bixbyite In2O3 (Ia-3), Ir on In's site, charge +2, spin 1, on the In site with 6 O at a mean 2.18 Å, about Ci symmetry, nucleus: In with 6 O at 2.12 to 2.28 Å, 3.37 Å from the atom with the most spin, mean of 2 alike
functional: DD-PBE0 on HSE06 geometries
remark: the isotropic part lacks core polarization
isotropic hyperfine coupling constant a_iso for ¹¹⁵In: -10.1 MHz
anisotropic ¹¹⁵In hyperfine interaction constant b (A∥ = a + 2b): 0.35 MHz

diamond cubic Si (Fd-3m), In on Si's site next to interstitial Co, charge 0, spin 1, about C3v symmetry, nucleus: In with 4 Si at 2.47 to 2.59 Å and 1 Co at 2.57 Å, part of the defect, 2.57 Å from the atom with the most spin
functional: r2SCAN on HSE06 geometries
remark: the isotropic part lacks core polarization; in a test radical the isotropic part was over 25% off the all-electron value
isotropic hyperfine coupling constant a_iso for ¹¹⁵In: -8.13 MHz
anisotropic ¹¹⁵In hyperfine interaction constant b (A∥ = a + 2b): -12.9 MHz

indium phosphide (InP), indium on the phosphorus site (InP), charge 0, spin 1, about C3v symmetry, nucleus: In with 3 P at 2.53 to 2.56 Å and 1 In at 2.79 Å, 2.79 Å from the atom with the most spin, mean of 3 alike
functional: r2SCAN on HSE06 geometries
remark: the isotropic part lacks core polarization; in a test radical the isotropic part was over 25% off the all-electron value
isotropic hyperfine coupling constant a_iso for ¹¹⁵In: 276 MHz
anisotropic ¹¹⁵In hyperfine interaction constant b (A∥ = a + 2b): 46.7 MHz